MgO in Fm-3m, B on Mg's site next to a vacancy of O, charge +2, spin 1/2, about Cs symmetry, nucleus: O with 6 Mg at 2.05 to 2.12 Å, 2.1 Å from the atom with the most spin, mean of 2 alike; r²SCAN on HSE06 geometries (remark: in a test radical the isotropic part was over 25% off the all-electron value); ¹⁷O Fermi contact term: -21.7 MHz; axial component of the ¹⁷O hyperfine tensor, (A∥ − A_iso)/2: -3.91 MHz
monoclinic hafnium oxide, C(O)-Nb(Hf) complex, charge 0, spin 1/2, on the O site with 4 Hf at a mean 2.20 Å, about C1 symmetry, nucleus: O with 3 Hf at 2.04 to 2.15 Å, 2.9 Å from the atom with the most spin; r²SCAN on HSE06 geometries (remark: this charge is never the stable one; in a test radical the isotropic part was over 25% off the all-electron value); ¹⁷O Fermi contact term: -9.55 MHz; axial component of the ¹⁷O hyperfine tensor, (A∥ − A_iso)/2: -4.32 MHz